[r2SCAN+rVV10] Ba2ZnAs2 (Ibam): density = 5.38 g/cm^3, E_compound − E_competing phases = -58 meV atom⁻¹, E_coh = 3.62 eV atom⁻¹